Calculated properties

crystal; symmetry; theory; result
YScSi4CN6; P63mc; r2SCAN with spin–orbit coupling; r²SCAN energy gap with spin-orbit interaction 2.71 eV
Co₂FeAl; P4/mmm; DFT (r2SCAN); "mean Co Bader volume 14.7 Å3; mean Fe Bader volume 10.6 Å3; mean Al Bader volume 5.6 Å3"
Y₃ZnN; Pnma; DFT (r2SCAN); "free-carrier plasma frequency 1.12 eV; root-mean-square Fermi velocity 3.15 ×10⁵ m/s; ρ_0 × λ 131 ×10⁻¹⁶ Ω m²; plasma frequency along the direction where it is lowest 0.94 eV; largest intraband plasma frequency 1.30 eV; ρ_0λ along the best axis 98.9 ×10⁻¹⁶ Ω m²"
Eu₂AtBr₃; P6₃mc; r2SCAN+rVV10; effective hole mass parallel to the ab plane 17 m_e
CsAgC₂; P4₂/mmc; DFT (r2SCAN); E_form 0.3 eV per atom
Ti₄Fe₃Pd; P4/mmm; DFT (r2SCAN); "colour parameter L* 76; CIE 1976 a* coordinate 3; b* coordinate in CIELAB colour space 4; chroma C* 5"
CaZnGa; Pnma; DFT (r2SCAN); "colour parameter L* 82; CIE 1976 a* coordinate -4; b* coordinate in CIELAB colour space 3; chroma C* 5"
Zr₂Ru₃Bi₂; R3m; DFT (r2SCAN); average volume per atom 19 Å^3/atom